First-principles data

Crystal & Space group & Theory & Average DOS within approximately ±0.4 eV of the Fermi level [states/eV per atom] \\
\hline
Ca$_3$La$_6$BC$_2$Pb$_3$ & C2/m, no. 12 & optB88-vdW & 0.496 \\